monoclinic Ca3Mg7Ag4 (No. 12), neutral vacant Ca site (14-fold site), 42-atom cell, from the pure elements
functional: GGA-PBEsol
E_form: 1.9 eV